With DFT-r2SCAN, we obtain for Cu2SiS2Te in Imm2 (at 8 GPa) (remark: doubtful) an orientationally averaged electronic relative permittivity εr,∞ of 9.041 and a polarization-averaged long-wavelength refractive index of 3.007.
With DFT-r2SCAN, we obtain for Cs6H4IBr in C2/m an orientationally averaged electronic relative permittivity εr,∞ of 2.755 and a polarization-averaged long-wavelength refractive index of 1.660.